Calculated properties

According to PBEsol ΔSCF on r2SCAN+rVV10 geometries, a Ti atom (in C6H18N3Ti; bonded to 3 N, and to Si of the surface) of the adsorbed product of the step Ti(NMe2)4 → Ti(NMe2)3* + NMe2* on clean Si(100)-p(2×2) with buckled dimers (at a coverage of 0.85/nm²) (remark: its lab check passed, but had no case like this; its calibration, in a metal, may not carry over; the product may have lower forms; less sure, as electrons probably drifted into a level that the hole pulls down; less sure for a transition metal in a compound) has a Ti 2p3/2 binding energy (referenced to the vacuum level of the adsorbate-free surface, calibrated to one measured line) of 460.41 eV.
According to RPBE ΔSCF on r2SCAN+rVV10 geometries, a surface Ti atom (bonded to 9 Ti, and to C and O of the adsorbate; level with the adsorbate-free surface's top heavy atom; one of 3 alike) beside the adsorbed product of the step CoCp(CO)2 → Co(C5H5)(CO)* + CO* on pristine Ti(0001) (at a coverage of 0.84/nm²) (remark: its lab check passed, but had no case like this; the product may have lower forms) has an E_B(Ti 2p3/2) (E_F = 0, calibrated to one experimental line) of 453.78 eV and a Ti 2p3/2 chemical shift referenced to the substrate's own Ti 2p3/2 line of 0.04 eV.
At the r2SCAN ΔSCF on r2SCAN+rVV10 geometries level, a surface Ti atom (bonded to 5 O, and to O of the adsorbate; 1.5 Å below the adsorbate-free surface's top heavy atom) beside the adsorbed product of the step O-Ti(OEt)3* + H2O → O-Ti(OH)(OEt)2* + EtOH (earlier: Ti(OEt)4 monomer binds at O-H and loses OEt as EtOH) on hydroxylated (001) surface of anatase TiO2 with 4.7 terminal OH groups per nm² (at a coverage of 0.78/nm²) (remark: its lab check passed, but had no case like this; the real surface's full reconstruction is left out; its calibration, in a metal, may not carry over; the product may have lower forms; less sure for a transition metal in a compound) shows a Ti 2p3/2 binding energy (referenced to the vacuum level of the adsorbate-free surface, calibrated to one measured line) of 463.36 eV.
At the r2SCAN ΔSCF on r2SCAN+rVV10 geometries level, a surface Ti atom (bonded to 5 N, and to N of the adsorbate; level with the adsorbate-free surface's top heavy atom; one of 3 alike) beside the adsorbed product of the step Ta(NtBu)(NEt2)3 → Ta(NtBu)(NEt2)2* + NEt2* on bare TiN (100) substrate (at a coverage of 0.86/nm²) (remark: its lab check passed, but had no case like this; its calibration, in a metal, may not carry over; the product may have lower forms) shows an E_B(Ti 2p3/2) (E_F = 0, calibrated to one experimental line) of 454.90 eV.